Formula; Symmetry; System; Theory; Result
MgCd4Se5; I-4; -; r2SCAN with independent particles and G0W0's gap; "difference in optical absorption threshold between polarizations 0.01 eV; ion-clamped dielectric constant within the independent-particle approximation (IPA) 5.43; abs. coeff. (589 nm) 0.00 per μm"
monoclinic Cu2SiTe3; Cc; gap: own, wavelength: 589, thickness: 500; r2SCAN with independent particles and r2SCANh's gap; "difference in optical absorption threshold between polarizations 0.16 eV; abs. coeff. (589 nm) 22.53 per μm; photovoltaic efficiency limit for an absorber thickness of 500 nm 26.7 %; ion-clamped dielectric constant within the independent-particle approximation (IPA) 12.14"